Computed values

crystal & symmetry & system & theory & remark & principal value of A(⁶⁹Ga) closest to zero [MHz] & intermediate-magnitude principal value of the ⁶⁹Ga hyperfine tensor [MHz] & ⁶⁹Ga principal hyperfine coupling constant (largest in magnitude) [MHz] \\
\hline
zinc-blende AsGa & F-43m & O-on-As substitution complexed with H at an interstitial site, charge +1, spin 1/2, about Cs symmetry, nucleus: Ga with 1 H at 2.26 Å and 3 As at 2.43 to 2.45 Å, with the most spin & HSE & this charge is never the stable one; the isotropic part lacks core polarization & 819 & 819 & 1109 \\
beta-Ga₂O₃ & - & F-on-O substitution complexed with a Li-on-Ga substitution, charge 0, spin 1/2, on the Ga site with 4 O at a mean 1.84 Å and the O site with 3 Ga at a mean 1.91 Å, about C1 symmetry, nucleus: Ga with 6 O at 1.92 to 2.08 Å, 2.02 Å from the atom with the most spin & HSE & the isotropic part lacks core polarization & -54.4 & -55.1 & -56.0 \\
hexagonal GaN & - & Be-on-Ga substitution complexed with a Fe-on-Ga substitution, charge -1, spin 5/2, about C1 symmetry, nucleus: Ga with 4 N at 1.95 Å, 3.17 Å from the atom with the most spin & HSE & the isotropic part lacks core polarization & 5.07 & 5.83 & 8.29 \\
4H-CSi & P6₃mc & Ga-on-Si substitution complexed with F at an interstitial site, 4H polytype, charge -1, spin 1/2, on the hexagonal site of Si, about C1 symmetry, nucleus: Ga with 3 C at 1.93 to 2.00 Å and 1 F at 1.95 Å, part of the defect, 2.51 Å from the atom with the most spin & HSE & this charge is never the stable one; the isotropic part lacks core polarization & -39.1 & -87.7 & -90.7 \\